With PBE+D2, we obtain for Ge₂VSbTe₅ (space group P3m1, No. 156) a calculated electronic band gap of 0.00 eV.
With r2SCAN, we obtain for MnCu₂GeO₄ (space group Pc, No. 7) a calculated gap between occupied and unoccupied bands at the sampled k-points (may overestimate the band gap, reported as 0 below 0.1 eV) of 0.80 eV.
With PBEsol, we obtain for rock-salt AgF (space group Fm-3m) a mass per unit volume of 7.212 g/cm3, an average nearest-neighbor distance of 2.444 angstrom, an a-axis lattice constant of 4.889 angstrom and a ⟨d⟩ from the Ag site to its 6 NNs of 2.444 angstrom. In experiments on it, the density is 7.076 g/cm³ (293 K) and a = 4.92 Å (cF8).
Calculations on La2FeTiO6 (space group P4/mmm) with PBE (remark: doubtful: the cells may be in different spin or electronic states, so their differences needn't come from the stated change) yield a mass per unit volume of 6.641 g/cm3, an average nearest-neighbor distance of 2.107 angstrom, an a-axis lattice constant of 5.521 angstrom and a unit-cell edge length c of 3.917 angstrom.
Calculations on Zr₂Hf₃C₄N (space group Cm, No. 8) (-3% (100) biaxial strain) with PBEsol yield a longest Zr–X distance (X = first-shell neighbor) of 2.325 angstrom and a lattice strain perpendicular to the (100) planes of 1.601 %.
Calculations on W2MoO9 (space group P-3m1) (+1.5% biaxial strain in the (0001) plane) with PBEsol yield a lattice strain perpendicular to the (0001) planes of -1.740 %.
Calculations on Mo2Se3Te (space group P-6m2) (P3m1 order with 15% unlike pairs) with PBE+D3(BJ) (remark: doubtful: the gap is so narrow that the bands may be inverted) yield a directionally averaged hole effective mass (harmonic mean) of 1.103 m_0.
Calculations on Lu8Te (space group P-62m) (-2% uniaxial strain along [11-20]) with PBE yield a calculated electronic band gap of 0.00 eV.